DFT-HSE06 predicts that Zr4As3 (I-43d, cubic) has a DOS within ~0.4 eV of EF of 0.487 states/eV per atom.
OFR2 gives Pt_Ni (site 4 of 5) in Ru2Co3Ni5 (P3m1, trigonal) (20% Pt-doped) a DOS within ~0.4 eV of EF of 1.231 states/eV per atom, a spin polarisation in the vicinity of the Fermi level of -37.98 %, a net spin magnetic moment per cell of 7.345 μ_B and a maximum spin magnetic moment on a single atom of 1.854 μ_B.
DFT-PBEsol gives Fe_Ni in NiCuAl3 (P3m1, trigonal) (25% Fe-doped) a DOS within ~0.4 eV of EF of 0.277 states/eV per atom.
DFT-r2SCAN predicts that neutral H_i in Hf2Ir5Pt (Pbam, orthorhombic) (32 atoms per supercell) has a DOS within ~0.4 eV of EF of 0.481 states/eV per atom.
DFT-r2SCAN gives Ge substituting for Al in V3Al (Pm-3n) (25% Ge) a DOS within ~0.4 eV of EF of 1.206 states/eV per atom, a spin polarisation in the vicinity of the Fermi level of -16.40 %, a net spin magnetic moment per cell of 5.985 μ_B and a maximum spin magnetic moment on a single atom of 0.391 μ_B.
DFT-PBEsol gives Co_Ni (5-fold site) in La2Ni3IrGe4 (P-4m2, tetragonal) (1-in-12 replacement) a DOS within ~0.4 eV of EF of 0.589 states/eV per atom and a spin polarisation in the vicinity of the Fermi level of 0.32 %.
DFT-r2SCAN gives a neutral Ca vacancy in Ca2Cu3ZnGe4 (P-4m2) (30-atom cell) a DOS within ~0.4 eV of EF of 0.345 states/eV per atom.
optB88-vdW predicts that Rb2WClI3Br2 (Cm, monoclinic) has a DOS within ~0.4 eV of EF of 0.831 states/eV per atom.
DFT-HSE06 gives MgTi2Sn (P4/mmm, tetragonal) a DOS within ~0.4 eV of EF of 0.646 states/eV per atom.
HISS predicts that Sn substituting for Bi in Y4GeBiSe2 (P2/m) (1 in 4) has a DOS within ~0.4 eV of EF of 0.201 states/eV per atom.
DFT-r2SCAN predicts that neutral V_S (next to 6 Sc) in Sc3HfC2S2 (P3m1, trigonal) (32 atoms per supercell) has a DOS within ~0.4 eV of EF of 0.325 states/eV per atom.
DFT-PBEsol gives neutral V_In in Hf4InGeN2 (P-6m2, hexagonal) (32 atoms per supercell) a DOS within ~0.4 eV of EF of 0.429 states/eV per atom.
mTASK predicts that neutral V_Cu in CsCuF3 (I4/mcm, tetragonal) (30 atoms per supercell) has a DOS within ~0.4 eV of EF of 0.295 states/eV per atom.
MS-B86bl gives CaAg4P2 (P42/mnm) a DOS within ~0.4 eV of EF of 0.152 states/eV per atom.
DFT-PBEsol predicts that Ca2IrRhGe4 (Amm2, orthorhombic) has a DOS within ~0.4 eV of EF of 0.417 states/eV per atom.
r²SCAN+rVV10 gives Au6Sn2Bi (C2/c, monoclinic) a DOS within ~0.4 eV of EF of 0.354 states/eV per atom.
SG4 predicts that MgLa2Ir4Si3 (C222, orthorhombic) has a DOS within ~0.4 eV of EF of 0.535 states/eV per atom.
DFT-PBEsol gives Pd12In3Sb (P4/mmm, tetragonal) a DOS within ~0.4 eV of EF of 0.641 states/eV per atom.
MS0 gives O_N (site 2 of 3) in Cr3N2 (C2/m, monoclinic) (1-in-18 replacement) a DOS within ~0.4 eV of EF of 0.714 states/eV per atom.
DFT-PBEsol predicts that MnIr2Al3 (P4/mmm, tetragonal) has a DOS within ~0.4 eV of EF of 0.415 states/eV per atom, a spin polarisation in the vicinity of the Fermi level of -61.49 % and a maximum spin magnetic moment on a single atom of 1.646 μ_B.
revTPSS predicts that Pa3P4 (I-43d) has a DOS within ~0.4 eV of EF of 1.310 states/eV per atom.
LAK predicts that a neutral Ge vacancy in Ti3Ta2Ge3 (P63/mcm) (32-atom cell) has a DOS within ~0.4 eV of EF of 0.630 states/eV per atom.
DFT-HSE06 gives neutral Sn_Ru in La3Ru2Sn7 (P2/m, monoclinic) (24 atoms per supercell) a DOS within ~0.4 eV of EF of 0.424 states/eV per atom.
DFT-r2SCAN predicts that Au substituting for Mg in Mg2Pd8Zn (P4/mmm) (25% Au) has a DOS within ~0.4 eV of EF of 0.732 states/eV per atom.
DFT-HSE06 predicts that Ni_Co in Heusler HfCo2Sn (1-in-16 replacement) has a DOS within ~0.4 eV of EF of 0.129 states/eV per atom, a spin polarisation in the vicinity of the Fermi level of 47.01 % and a maximum spin magnetic moment on a single atom of 1.490 μ_B.
DFT-PBEsol gives Ti substituting for Nb in NbVMo6 (P4/mmm) (1 in 4) a DOS within ~0.4 eV of EF of 0.572 states/eV per atom.
DFT-r2SCAN predicts that I_S (site 2 of 3) in V5S8 (C2/m, monoclinic) (1-in-16 replacement) has a DOS within ~0.4 eV of EF of 0.415 states/eV per atom, a spin polarisation in the vicinity of the Fermi level of 89.07 %, a net spin magnetic moment per cell of 19 μ_B and a maximum spin magnetic moment on a single atom of 2.032 μ_B.
DFT-PBEsol gives CsCl-type RuSi (Pm-3m) a DOS within ~0.4 eV of EF of 0.163 states/eV per atom.
DFT-r2SCAN predicts that Sc2SbSe (R-3m, rhombohedral) has a DOS within ~0.4 eV of EF of 0.474 states/eV per atom.
TASK predicts that Ca3LaPt8 (P1, triclinic) has a DOS within ~0.4 eV of EF of 0.525 states/eV per atom.
MS1 predicts that Zr substituting for Fe (next to 8 Fe) in D03 Fe3Ga (Fm-3m) (1 in 24) (remark: doubtful: the cells may be in different spin or electronic states, so their differences needn't come from the stated change) has a DOS within ~0.4 eV of EF of 0.713 states/eV per atom and a spin polarisation in the vicinity of the Fermi level of -44.46 %.
DFT-HSE06 predicts that neutral Bi_i in Pd6AgBi (P4/mmm, tetragonal) (32 atoms per supercell) has a DOS within ~0.4 eV of EF of 0.329 states/eV per atom.